crystal; symmetry; theory; remark; top optical phonon [cm⁻¹]
ordered Mg0.25Cd0.5Zn0.25Se; No. 38; DFT-PBEsol; without LO-TO splitting; 294